Calculated properties

ilmenite-type TiZnO₃ [R3̄], at 300 K / r2SCAN meta-GGA / κL along a 6.5 W/m·K / lattice thermal conductivity along [010] 6.5 W/m·K / phonon thermal conductivity parallel to c 5.3 W/m·K
HgOHF [P2₁2₁2₁] / r2SCAN meta-GGA / highest polar LO phonon frequency 2970 1/cm